Simulation summary

Task: estimate the HISS result for near-interface N_O in an a-HfO₂/a-InGa₃Zn₂O₈ stack (2.3 Å deep in the a-InGa₃Zn₂O₈ layer measured from interface 1, bonded to 2 Ga and 1 In) (remark: one site in one model; includes a wider rearrangement of the stack; not converged with the cell's size; its depth differs with its charge; the same calculation in HSE06 missed its lab check).
Answer: defect level (+5/+4) above EV of a-InGa₃Zn₂O₈ 1.36 eV

Q: What does TASK give for oxygen interstitial close to the amorphous Al₂O₃/amorphous InGa₃Zn₂O₈ interface (a-InGa₃Zn₂O₈, 2.2 Å from interface 1, neighbours 1 Al + 1 In + 1 Zn at q = +2, 2 Al + 1 Ga + 1 Zn at q = -2) (remark: one site in one model; a metastable level in HSE06; the glass itself may hold the carrier; includes a wider rearrangement of the stack; the defect moves or rebonds away from this site; not converged with the cell's size; the same calculation in HSE06 missed its lab check)?
A: The defect level (+1/0) above EV of a-InGa₃Zn₂O₈ is 0.79 eV.